Simulation summary

Within DFT-r2SCAN, Rb5Cd2Tl11 (Amm2) is found to have a free-carrier plasma frequency of 2.30 eV, an rms Fermi velocity ⟨v_F²⟩^(1/2) of 5.59 ×10⁵ m/s, a resistivity–mean free path product (ρλ) of 62.5 ×10⁻¹⁶ Ω m², a minimum plasma energy ħω_p of 0.54 eV, a Drude plasma energy (maximum over directions) of 3.87 eV and a ρ × λ (best axis) of 23.6 ×10⁻¹⁶ Ω m². Na2Cd2PoO6 (C2/m) was studied in DFT-r2SCAN, where its density of states effective mass for electrons equals 0.43 m_0, its effective density of states for electrons at T = 300 K equals 7e+18 cm^-3, its energy separation to the next conduction band equals 3.35 eV, its hole effective mass mh* equals 6.7 m_0, its effective hole mass for density of states calculations equals 8.7 m_0 and its effective density of states for holes at T = 300 K equals 6.4e+20 cm^-3. La2Co3Ru (Cm) was studied in DFT-r2SCAN, where its ΔHf equals 0.0 eV per atom. Within DFT-r2SCAN, intermetallic Co₄Zn₃ (I4/mmm, #139) is found to have a hyperbolic bandwidth of 0.00 eV and a mean imaginary part of the interband dielectric function from 800 to 2500 nm of 31. Within DFT-r2SCAN, intermetallic ScMgNiPd (F4̄3m, #216) is found to have a compression modulus of 109 GPa. Within DFT-r2SCAN, CaBePF (P4/nmm, #129) is found to have a modulus of elasticity in shear of 49.9 GPa, an E of 124 GPa, a Poisson's ratio of 0.24, a ρ of 2.82 g/cm^3, a bulk modulus (K) of 79.7 GPa and a universal anisotropy index A^U of 0.24. Within r²SCAN+rVV10, cesium cerium thorium telluride (CsCeThTe₆) (Amm2, #38) is found to have a saturation magnetic polarisation Js of 0.017 T and a spin polarization P at the Fermi energy of 75 %. CH₄FrN₃ (Pnma, #62) was studied in r²SCAN+rVV10, where its density of states effective mass for electrons equals 0.74 m_0, its effective density of states for electrons at T = 300 K equals 1.6e+19 cm^-3, its energy separation to the next conduction band equals 0.43 eV, its hole effective mass mh* equals 3.1 m_0, its effective hole mass for density of states calculations equals 4.5 m_0 and its effective density of states for holes at T = 300 K equals 2.4e+20 cm^-3.